Calculated properties

Formula  Symmetry  Method  Remark  Enthalpy of formation [eV atom⁻¹]
V-Rh compound VRh  #51  HSE06  doubtful: it includes the strain energy of another functional's geometry  -0.4